Computed values

Q: What does r2SCAN+rVV10 give for WSe2 (P63/mmc) (on the lattice of WS2)?
A: The mean electron mass is 0.37 m_e.

Q: What does PBEsol give for ordered SnPbSe$_{0.5}$Te$_{1.5}$ (Pm)?
A: The mean electron mass is 0.18 m_e.

Q: What does r²SCAN give for Sn$_2$LaKO$_6$ (P4/mmm)?
A: The mean electron mass is 0.24 m_e.

Q: What does PBE give for Ga5P2As3 (I-4m2) (-0.8% biaxial strain in the (001) plane)?
A: The mean electron mass is 0.04 m_e.

Q: What does PBE give for rutile HfO$_2$ (uniaxial strain ∥ [110]: +3%)?
A: The mean electron mass is 0.73 m_e.

Q: What does PBEsol give for Al$_2$Sc$_3$YN$_6$ (C2)?
A: The mean electron mass is 0.30 m_e.

Task: estimate the LDA (VWN) result for TiLa$_2$PbO$_6$ (R-3) (remark: doubtful).
Answer: mean electron mass 2.64 m_e

Q: What does TPSS give for ordered SrZr$_{0.5}$Ti$_{0.5}$O$_3$ (Amm2) (remark: doubtful)?
A: The mean electron mass is 0.62 m_e.

Task: estimate the LDA result for Zn$_3$LuPAs$_2$ (P-6m2) (uniaxial strain ∥ [0001]: -1%).
Answer: mean electron mass 0.10 m_e

Task: estimate the PBEsol result for BiNi$_2$Y$_2$Sb (R3m) (remark: doubtful: the gap is so narrow that the bands may be inverted).
Answer: mean electron mass 0.74 m_e

Task: estimate the r²SCAN result for ordered Sc$_{0.5}$In$_{0.375}$Al$_{0.125}$N (Pm).
Answer: mean electron mass 0.46 m_e

Q: What does LDA give for Sr2TiMnO6 (Fm-3m) (+1.2% biaxial strain in the (001) plane) (remark: doubtful)?
A: The mean electron mass is 0.50 m_e.

Q: What does PBE+D3(BJ) give for ordered Hf$_{0.5}$Ti$_{0.5}$Br$_{2.5}$Cl$_{1.5}$ (P1) ((001)-plane biaxial strain: +3%) (remark: doubtful)?
A: The mean electron mass is 3.84 m_e.

Task: estimate the PBE result for YAlO3 (Imma) (+1% biaxial strain in the (001) plane).
Answer: mean electron mass 0.80 m_e

Task: estimate the PBEsol result for Ga$_2$Si$_2$O$_7$ (Fd-3m) (at 6 gigapascals).
Answer: mean electron mass 0.29 m_e

Task: estimate the r²SCAN result for ordered Ga$_{0.5}$Al$_{0.5}$As (P3m1) ((0001)-plane biaxial strain: +2.4%).
Answer: mean electron mass 0.15 m_e

Q: What does PBE+U give for ordered PbZr$_{0.5}$Ti$_{0.5}$O$_3$ (Amm2) ((001)-plane biaxial strain: -0.75%)?
A: The mean electron mass is 0.33 m_e.

Q: What does PBE give for K$_3$Sb (P6$_3$/mmc) (at 4 gigapascals)?
A: The mean electron mass is 0.17 m_e.

Task: estimate the PBE result for sinoite (Si$_2$N$_2$O) (uniaxial strain ∥ [100]: +1%).
Answer: mean electron mass 0.45 m_e

Q: What does GFN1-xTB (tight binding) give for ordered W$_{0.25}$Mo$_{0.75}$S$_2$ (Pmm2) ((010)-plane biaxial strain: -0.75%) (remark: doubtful: it relaxed to a cell whose proportions differ from the given one's by over 8%)?
A: The mean electron mass is 0.86 m_e.

Task: estimate the GFN1-xTB (tight binding) result for α-Si$_3$N$_4$.
Answer: mean electron mass 0.88 m_e
In experiments on Si3N4 (amorphous), the electron mass is 0.5 m_e (film, approximate value).

Q: What does GLLB-SC give for SnTiS$_4$ (P3m1)?
A: The mean electron mass is 0.79 m_e.

Q: What does r²SCAN give for In2AlP2As (Cm)?
A: The mean electron mass is 0.11 m_e.

Q: What does PBE give for B2PN (P-4m2)?
A: The mean electron mass is 0.29 m_e.